Simulation summary

tetragonal Ag2 P2 Si1 (I-42d, No. 122), element: Ag
functional: r2SCAN, harmonic
r2SCAN rms vibrational amplitude of Ag per Cartesian direction at 298 K: 0.145 angstrom

monoclinic Ag2 S3 Si1 (P21/c, No. 14), element: Ag
functional: r2SCAN, harmonic
r2SCAN rms vibrational amplitude of Ag per Cartesian direction at 298 K: 0.192 angstrom